Simulation summary

compound  symmetry  system  observed  theory  remark  result
ZnCuO2  P4/mmm, No. 123  -  -  DFT (PBE)  -  lowest zone-center optical phonon frequency (negative if imaginary) 133.4 cm^-1
NbW3S4Te4  P3m1, No. 156  -1.2% biaxial strain in the (0001) plane  -  r2SCAN+D3(BJ)  doubtful  mean density of states in a window of roughly ±0.4 eV centred on E_F 0.251 states/eV per atom
MnRhCd2  Fm-3m  -  -  DFT (PBEsol)  -  atomic volume 16 Å^3/atom
2H-WS2  -  -  bulk modulus 61 GPa  GFN1-xTB (tight binding)  doubtful: it relaxed to a cell whose proportions differ from the given one's by over 8%  bulk modulus B 63 GPa
Al8Cu3Pt  C222, No. 21  +0.75% biaxial strain in the (001) plane  -  EAM (force field)  -  atomic volume 16 Å^3/atom
TiHfSi4  Amm2, No. 38  -  -  DFT (PBE)  -  cell parameter a 3.616 Å; cell parameter along the b axis 3.612 Å; c-axis lattice parameter 14.13 Å; ρ 6.093 g/cc; average nearest-neighbor distance 2.537 Å; min. Hf–1NN distance 2.681 Å
Li6MgF8  Fm-3m  -  -  HSE06@PBE  -  calculated electronic band gap 10.7 eV
Sn3SiC4  P-43m, No. 215  -1.2% biaxial strain in the (001) plane  -  GLLB-SC  -  calculated direct gap E_g,dir 2.496 eV